the gas-phase reaction GeMe3(OMe) → GeMe2(OMe) + Me was studied in CCSD(T)//PBE0-D3(BJ), where its BDE_298 equals 338.4 kJ mol⁻¹.

Within ωB97M-V//PBE0-D3(BJ), the gas-phase reaction NbCl4(OH) → NbCl4 + OH (remark: not checked against measurements) is found to have a BDE_298 of 333.5 kJ mol⁻¹, a ΔG_rxn at 298 K and 1 bar of 287 kJ mol⁻¹, a ΔG_rxn at 500 K and 1 bar of 256 kJ mol⁻¹ and a ΔG_rxn at 700 K and 1 bar of 227 kJ mol⁻¹.

Within ωB97M(2)//PBE0-D3(BJ), the gas-phase reaction SiH3Me → SiH2Me + H is found to have a BDE_298 of 389.9 kJ mol⁻¹.

Within CCSD(T)//PBE0-D3(BJ), the gas-phase reaction AlF2 → AlF + F (remark: not checked against measurements) is found to have a BDE_298 of 439.1 kJ mol⁻¹.

Within r²SCAN-D4//PBE0-D3(BJ), the gas-phase reaction GaH3(thf) → GaH3 + THF (thf: tetrahydrofuran) (remark: this method missed its lab check) is found to have a BDE_298 of 72.7 kJ mol⁻¹.

Within r²SCAN-D4//PBE0-D3(BJ), the gas-phase reaction Y(thd)3 → Y(thd)2 + thd (thd: 2,2,6,6-tetramethyl-3,5-heptanedionato) (remark: not checked against measurements; the functionals disagree widely; the program warned about an electronic state) is found to have a BDE_298 of 487.0 kJ mol⁻¹.

Within CCSD(T)//PBE0-D3(BJ), the gas-phase reaction S(NH2)2 → S(NH2) + NH2 (remark: not checked against measurements) is found to have a BDE_298 of 246.8 kJ mol⁻¹.

Within ωB97M-V//PBE0-D3(BJ), the gas-phase reaction PdCl2(tmeda) → PdCl(tmeda) + Cl (tmeda: tetramethylethylenediamine) (remark: not checked against measurements) is found to have a BDE_298 of 322.4 kJ mol⁻¹, a ΔG_rxn at 298 K and 1 bar of 274 kJ mol⁻¹, a ΔG_rxn at 500 K and 1 bar of 241 kJ mol⁻¹ and a ΔG_rxn at 700 K and 1 bar of 209 kJ mol⁻¹.